Simulation summary

We ran DFT-PBEsol on rhombohedral Li6SbBi (R-3m, #166) (biaxially strained by -0.5% in the (0001) plane) and found that its m_e* is 0.35 m₀. When tetragonal HfTiSnSiO8 (I-4m2, #119) (external pressure of 8 GPa) is calculated with DFT-PBEsol, the m_e* is 2.03 m₀. When monoclinic InAuP2O6 (C2, #5) is calculated with PBE+D3(BJ), the m_e* is 1.16 m₀. We ran DFT-PBE on orthorhombic CdBiS2Cl (Pnma, #62) (biaxially strained by -3% in the (100) plane) and found that its m_e* is 0.39 m₀. When B2NP (P3m1) is calculated with DFT-r2SCAN, the m_e* is 0.41 m₀. We ran DFT-PBE on trigonal ordered Si0.25Ge0.75O2 (P3m1, #156) and found that its m_e* is 0.38 m₀. We ran rVV10 on trigonal ScGe2SbTe5 (P3m1, #156) (biaxially strained by -2.4% in the (0001) plane) and found that its m_e* is 0.95 m₀. We ran DFT (LDA) on monoclinic LaSb3O8 (Cm, #8) (in the LaBi3O8 lattice) and found that its m_e* is 1.51 m₀. When rhombohedral RbLuO2 (R-3m, #166) is calculated with DFT-PBEsol, the m_e* is 0.35 m₀. When orthorhombic ordered W0.25Mo0.75S2 (Imm2, #44) (biaxially strained by +2% in the (010) plane) is calculated with PBE+D3(BJ), the m_e* is 0.63 m₀. We ran DFT-PBEsol on rhombohedral MgZn5O6 (R3, #146) and found that its m_e* is 0.18 m₀. We ran DFT-PBEsol on tetragonal Si2CGe (I-42d, #122) ((001) plane strained biaxially by +2%, remaining dimensions unchanged) (remark: doubtful: the gap is so narrow that the bands may be inverted) and found that its m_e* is 0.25 m₀. We ran DFT-PBEsol on monoclinic In5Al3P4As4 (Cm, #8) and found that its m_e* is 0.07 m₀. We ran DFT-PBE on orthorhombic Ba3HfZr2O9 (Cmmm, #65) (biaxially strained by +3% in the (001) plane) and found that its m_e* is 0.49 m₀. We ran DFT-PBEsol on monoclinic Mg5Zn2O7 (C2/m, #12) (biaxially strained by +1.5% in the (100) plane) and found that its m_e* is 0.28 m₀. When Sn2SSe (Pmn21) is calculated with rev-vdW-DF2, the m_e* is 0.17 m₀. We ran DFT-PBE on tetragonal SrPbSn2O6 (I-42m, #121) and found that its m_e* is 0.44 m₀. When trigonal Se (-2.25% uniaxial strain parallel to [11-20]) is calculated with GLLB-SC, the m_e* is 0.22 m₀. We ran DFT-PBEsol on tetragonal SrMgSe2 (P4/mmm, #123) and found that its m_e* is 0.12 m₀. When orthorhombic InGaAlP3 (Pmm2, #25) is calculated with SCAN, the m_e* is 0.28 m₀. We ran LAK on tetragonal Pb2ZrTiO6 (P4/mmm, #123) (external pressure of 4.5 GPa) (remark: doubtful) and found that its m_e* is 0.83 m₀. We ran rev-vdW-DF2 on Sn2OH2 (C2/m) (-1.5% biaxial strain in the (010) plane) (remark: doubtful: the gap is so narrow that the bands may be inverted) and found that its m_e* is 0.26 m₀. We ran PBE+D3(BJ) on rhombohedral InGaO3 (R-3, #148) (biaxially strained by +0.8% in the (0001) plane) and found that its m_e* is 0.17 m₀. Experiment gives unstrained ZnSe (cubic, F-43m) an electron mass of 0.16 m_e. When wurtzite ZnSe (biaxially strained by -0.75% in the (0001) plane) is calculated with DFT (LDA), the m_e* is 0.09 m₀. We ran DFT-PBE on rhombohedral K4ZnAsP (R3m, #160) (-1.5% uniaxial strain parallel to [11-20]) and found that its m_e* is 0.27 m₀. When half-Heusler LiZnP is calculated with DFT-PBEsol, the m_e* is 0.31 m₀. We ran DFT-PBE on tetragonal Pb2HfZrO6 (I4mm, #107) and found that its m_e* is 0.32 m₀. When orthorhombic Sr2BiNbO6 (Pmm2, #25) is calculated with DFT-PBE, the m_e* is 1.83 m₀. When trigonal MgGeN2 (P3m1, #156) is calculated with LAK, the m_e* is 0.17 m₀. When rhombohedral Ag2TaNbO6 (R3, #146) ((11-20) plane strained biaxially by +2.4%, remaining dimensions unchanged) is calculated with DFT-r2SCAN (remark: doubtful), the m_e* is 0.78 m₀. When Bi2ScAlO6 (P4/mmm) is calculated with DFT-r2SCAN, the m_e* is 0.20 m₀. We ran PBE+D3(BJ) on orthorhombic GaAlPSb (Pmm2, #25) (remark: doubtful: the gap is so narrow that the bands may be inverted) and found that its m_e* is 0.15 m₀.